Calculated properties

With MACE-MPA-0 (machine-learned potential), we obtain for MnPt5Zn4 (P4/mmm) a heat of formation of -0.54 eV atom⁻¹.

Calculations on Al$_4$AsCu$_2$PSe$_4$ (C222) with HSE06 (remark: doubtful: it includes the strain energy of another functional's geometry) yield a heat of formation of -0.76 eV atom⁻¹.

With PET-MAD-S 1.6 (machine-learned potential), we obtain for strontium hafnium selenide (Amm2) a heat of formation of -1.68 eV atom⁻¹.

Calculations on Cd2Zn3Te2O3 (P1) with r2SCAN+D3(BJ)-ATM yield a heat of formation of -0.94 eV atom⁻¹.

With MACE-MPA-0 (machine-learned potential), we obtain for Ge$_3$Ta$_3$W (R3m) a heat of formation of 0.14 eV atom⁻¹.

Calculations on Li$_2$ScTe$_4$Y (P2/m) with PBEsol yield a heat of formation of -1.24 eV atom⁻¹.

With WC, we obtain for Ge$_3$Si (Pmma) (remark: doubtful: it includes the strain energy of another functional's geometry) a heat of formation of 0.02 eV atom⁻¹.

Calculations on As$_2$Ga$_2$In$_3$Sb$_3$ (C2) with optB88-vdW (remark: doubtful: it includes the strain energy of another functional's geometry) yield a heat of formation of -0.17 eV atom⁻¹.

Calculations on GeO$_4$Pb (Cmmm) with PBEsol yield a heat of formation of -1.26 eV atom⁻¹.

With r²SCAN, we obtain for PbSe$_4$SnZn$_2$ (R3m) a heat of formation of -0.49 eV atom⁻¹.

Calculations on Pt$_3$Se$_7$TeTi (Cm) with mBEEF (remark: doubtful: it includes the strain energy of another functional's geometry) yield a heat of formation of -0.53 eV atom⁻¹.

Calculations on Fe$_5$Hg (Cmmm) with MACE-MPA-0 (machine-learned potential) yield a heat of formation of 0.27 eV atom⁻¹.

Calculations on AgI$_6$Ta (C2/m) with PET-OMat-S+D3(BJ) (machine-learned potential) yield a heat of formation of -0.64 eV atom⁻¹.

Calculations on C$_2$N$_2$S$_4$ (P2$_1$/c) with optB88-vdW (remark: doubtful: it includes the strain energy of another functional's geometry) yield a heat of formation of 0.26 eV atom⁻¹.

With PBEsol, we obtain for C$_2$Ge$_2$PbSi$_3$ (P$\bar{4}$m2) a heat of formation of 0.09 eV atom⁻¹.

With PBEsol, we obtain for Al$_3$CeNi$_2$ (P6/mmm) a heat of formation of -0.58 eV atom⁻¹.